Crystal  Space group  Method  Remark  Energy relative to the R-3m phase [meV/atom]
CdCl2  P-4m2  MACE-MPA-0+D3(BJ) (machine-learned potential)  -  90.12
NaCl-type TiS  -  PW91  doubtful: it includes the strain energy of another functional's geometry  135.2